First-principles data

## Ca2OBr2 (P21/c)
r2SCAN, averaged at 300 K, over all directions results
average hole effective mass: 6.62 m₀

## triclinic Ag4Cd4Ga3AlTe6Se6 (P1, triclinic)
r²SCAN results
magnetic moment per atom: 0.00 Bohr magnetons per atom

## monoclinic AuSbTe (C2/c, monoclinic)
r2SCAN+rVV10 results
volume: 27.4 Å³ per atom

## (100) cubic V2SiO4 surface (Fd-3m, cubic)
r2SCAN+U results
remark: may be polar
surface energy γ: 1.73 J/m²